Calculated properties

1. bare Ru(0001) slab, inhibitor layer of bis(dimethylamino)dimethylsilane (bound by SiMe2(NMe2)2 → SiC6H17N2* + ½ H2), lateral cell area: 1.57 nm²: optB88-vdW//r2SCAN+rVV10 (remark: r2SCAN+rVV10 missed its lab check on layers' densities and losses) saturation coverage θ_sat (filled until no sites remain or further molecules gain over 1.5 eV less than the first) 1.9 molecules per nm²